Calculated properties

Within ωB97X-D3(BJ), gaseous MoO2Cl2(OH2) (name: aquadichlorodioxomolybdenum) is found to have a smallest angle between two Mo–O bonds at the same Mo atom of 87 deg and a largest angle subtended at Mo by two O atoms of 168 deg.